Computed values

reaction Ir(MeCp)* + O* → Ir* + cyclo[C(CH3)CH(O)CHCHCH]* on Ir(100) by r2SCAN+rVV10//rev-vdW-DF2 (remark: the same calculation in rev-vdW-DF2 missed its lab check; the saddle is only one stage's, and another may be higher; DFT didn't follow the whole path) => energy barrier measured from the isolated adsorbed reactants 2.62 eV
reaction Ru(CH2CHCH2)2(cod)* + O* → Ru(cyclo[CCH2CH2CHCHCH2CH2CH])(CH2CHCH2)2* + OH* on Ru(0001) precovered with 7.5 O per nm², 1.59 nm² cell, cod: 1,5-cyclooctadiene by RPBE//rev-vdW-DF2 (remark: the barrier may be too high, as the path starts above the reactants' lowest state) => energy barrier measured from the isolated adsorbed reactants 2.72 eV
Mo(111) surface reaction step Al(CH3)3F(s) + MoF5(s) → Al(CH3)2F(s) + Mo(CH3)F5(s), with (s) denoting an adsorbed surface species by RPBE//rev-vdW-DF2 (remark: only an estimate, as no saddle converged; further bonds break past the saddle) => energy barrier measured from the isolated adsorbed reactants 2.02 eV
the reaction TiF4* + Si* → TiF3* + SiF* on Si/Ti-terminated Ti5Si3(0001) by optB88-vdW//rev-vdW-DF2 (remark: the same calculation in rev-vdW-DF2 missed its lab check; the program warned about an electronic state; a lower path, on which other bonds change too, may exist) => energy barrier measured from the isolated adsorbed reactants 1.43 eV
cyclo[CCHCH2CH2CHCHCH2CH]_ad + O_ad → cyclo[CCH2CH2CHCCHCH2CH]_ad + OH_ad on the (111) surface of Pt by r2SCAN+rVV10//rev-vdW-DF2 (remark: the same calculation in rev-vdW-DF2 missed its lab check) => energy barrier measured from the isolated adsorbed reactants 1.43 eV
the reaction ZrCp2Cl2* + H* → ZrCpCl2* + CpH* on Si-terminated ZrSi2(021) (axes c < a < b) by r2SCAN+rVV10//rev-vdW-DF2 (remark: the same calculation in rev-vdW-DF2 missed its lab check; the barrier may be far too high, as the path may not begin at the reactant's lowest pose; DFT didn't follow the whole path) => energy barrier measured from the isolated adsorbed reactants 1.65 eV
the reaction Cu(hfac)2* + H* → Cu(hfac)* + Hhfac* on Al/Cu-terminated θ-CuAl2(101), Hhfac: hexafluoroacetylacetone (enol), hfac: hexafluoroacetylacetonate by optB88-vdW//rev-vdW-DF2 (remark: the same calculation in rev-vdW-DF2 missed its lab check; a bond is so stretched that an adsorbate may be little more than its pieces; the barrier may be far too high, as the path may not begin at the reactant's lowest pose; only an estimate, as no saddle converged) => energy barrier measured from the isolated adsorbed reactants 1.42 eV
reaction Mo((CH3)3CN)2(N(CH3)2)2* + H* → Mo((CH3)3CN)2(N(CH3)2)* + HN(CH3)2* on Mo/Si-terminated tetragonal MoSi2(110) by r2SCAN+rVV10//rev-vdW-DF2 (remark: the same calculation in rev-vdW-DF2 missed its lab check) => energy barrier measured from the isolated adsorbed reactants 1.04 eV
cyclo[C(CH2)CHCHCHCH]_ad + O_ad → cyclo[C(CH)CHCHCHCH]_ad + OH_ad on the (100) surface of Rh by r2SCAN+rVV10//rev-vdW-DF2 (remark: the same calculation in rev-vdW-DF2 missed its lab check) => energy barrier measured from the isolated adsorbed reactants 1.50 eV
the reaction Hf(CH3O)(MeCp)2(CH3)* + H* → Hf(MeCp)2(CH3)* + CH3OH* on Hf/N-terminated HfN(100) by optB88-vdW//rev-vdW-DF2 (remark: the same calculation in rev-vdW-DF2 missed its lab check; the barrier may be far too high, as the path may not begin at the reactant's lowest pose) => energy barrier measured from the isolated adsorbed reactants 2.87 eV
the reaction H2* + I* → HI* + H* on Sc/Si-terminated ScSi(010) (axes c < a < b) by r2SCAN+rVV10//rev-vdW-DF2 (remark: the same calculation in rev-vdW-DF2 missed its lab check) => energy barrier measured from the isolated adsorbed reactants 2.05 eV
AlH(CH3)2F* + RuF4* → Ru(CH3)F4* + AlH(CH3)F* on RuAl(110) (Al/Ru termination) by RPBE//rev-vdW-DF2 (remark: only an estimate, as no saddle converged) => energy barrier measured from the isolated adsorbed reactants 1.21 eV
Al(N(CH3)2)3* + CuI* → Al(N(CH3)2)3I* + Cu* over the η2-CuAl(001) surface terminated by Al and Cu (cell axes b < c < a) by r2SCAN+rVV10//rev-vdW-DF2 (remark: the same calculation in rev-vdW-DF2 missed its lab check; the barrier may be too low, as DFT didn't follow the whole path) => energy barrier measured from the isolated adsorbed reactants 1.34 eV
reaction Sc(Me-amd)3* + H* → Sc(Me-amd)2* + HMe-amd* on Al/Sc-terminated Al3Sc(111) precovered with 6.9 H per nm², 2.03 nm² cell, HMe-amd: N,N'-dimethylacetamidine, Me-amd: N,N'-dimethylacetamidinate by r2SCAN+rVV10//rev-vdW-DF2 (remark: the same calculation in rev-vdW-DF2 missed its lab check on clean surfaces' barriers; the search may have missed a lower arrangement of the layer; the barrier may be too low, as DFT didn't follow the whole path; a lower path may have been missed; only an estimate, as no saddle converged) => energy barrier measured from the isolated adsorbed reactants 1.34 eV
TaI5* + H* → TaI4* + HI* on Al3Ta(110) (Al termination, precovered with 17.2 H per nm²), slab area 1.4 × 10⁻¹⁴ cm² per cell by rev-vdW-DF2 (remark: this method missed its lab check on clean surfaces' barriers; the surface itself rearranges; it may split as it lands; the barrier may be too high, as the path starts above the reactants' lowest state; the layer rearranges into a higher form than its reference, and a lower one may exist; the search may have missed a lower arrangement of the layer; may include a further rebuilding of the surface; the path's real top is probably higher; only an estimate, as no saddle converged) => energy barrier measured from the isolated adsorbed reactants 3.07 eV
reaction Al(CH3)3Cl* + NiCl* → Al(CH3)2Cl* + Ni(CH3)Cl* on the Al-terminated NiAl(100) surface by rev-vdW-DF2 (remark: this method missed its lab check; a bond is so stretched that an adsorbate may be little more than its pieces; the saddle has no imaginary mode on a rigid slab; close to its periodic image, so may depend on the cell's size) => energy barrier measured from the isolated adsorbed reactants 0.65 eV
reaction of adsorbed NH3 with adsorbed fluorine to form adsorbed NH2 and adsorbed HF on Si/Ti-terminated C54-TiSi2(131), with cell axes ordered a < b < c by rev-vdW-DF2 (remark: this method missed its lab check) => energy barrier measured from the isolated adsorbed reactants 1.87 eV
surface step NiCl* + H* → Ni* + HCl* over Al-terminated Ni2Al3(10-11) by r2SCAN+rVV10//rev-vdW-DF2 (remark: the same calculation in rev-vdW-DF2 missed its lab check; the path's real top is probably higher; only an estimate, as no saddle converged) => energy barrier measured from the isolated adsorbed reactants 2.70 eV
the reaction Hf(N(CH3)2)3(Cp)* + H* → Hf(N(CH3)2)2(Cp)* + HN(CH3)2* on Si-terminated HfSi(210) (axes b < c < a) by rev-vdW-DF2 (remark: this method missed its lab check; only an estimate, as no saddle converged) => energy barrier measured from the isolated adsorbed reactants 1.60 eV
reaction NiCl2* + Si* → NiCl* + SiCl* on Ni/Si-terminated NiSi(111) precovered with 2.6 Si per nm², slab area 1.16 × 10⁻¹⁴ cm² per cell by rev-vdW-DF2 (remark: this method missed its lab check on clean surfaces' barriers; it may split as it lands) => energy barrier measured from the isolated adsorbed reactants 0.44 eV
the reaction NH* + O* → OH* + N* on Co/Si-terminated CoSi2(110) by r2SCAN+rVV10//rev-vdW-DF2 (remark: the same calculation in rev-vdW-DF2 missed its lab check) => energy barrier measured from the isolated adsorbed reactants 1.49 eV
the reaction Zr(CH3CH(CH2)CH3)Br3* + H* → ZrBr3* + CH3CH(CH3)CH3* on Al-terminated D023-ZrAl3(110) by r2SCAN+rVV10//rev-vdW-DF2 (remark: the same calculation in rev-vdW-DF2 missed its lab check) => energy barrier measured from the isolated adsorbed reactants 0.79 eV
reaction TaHCp2(NH)* + H* → TaCp2(NH)* + H2* on N-terminated ε-TaN(10-11) by r2SCAN+rVV10//rev-vdW-DF2 (remark: the same calculation in rev-vdW-DF2 missed its lab check; the barrier may be far too high, as the path may not begin at the reactant's lowest pose; the path's real top is probably higher; probably too high; only an estimate, as no saddle converged; a reactant or product has no intact minimum) => energy barrier measured from the isolated adsorbed reactants 2.05 eV
surface reaction CH3OH(ads) + Br(ads) → CH3O(ads) + HBr(ads) on W(110) by RPBE//rev-vdW-DF2 => energy barrier measured from the isolated adsorbed reactants 1.47 eV